First-principles data

## SiH3(NMe2) adsorbed on Pt(111), with a quarter layer of O in fcc hollows (2×2), associative (non-dissociative) adsorption at 0.94 nm⁻²
rev-vdW-DF2 results
remark: at best metastable, as a reacted form is lower in r2SCAN+rVV10
shortest N(adsorbate)-Pt(surface) bond length: 2.30 angstrom